{"formula": "distorted-rutile niobium dioxide", "sg": "I4_1/a", "case": "under biaxial strain of -0.5% in the (001) plane", "xc": "hybrid DFT (HSE06)", "remark": "without LO-TO splitting", "top zone-centre optical mode [cm-1]": 839}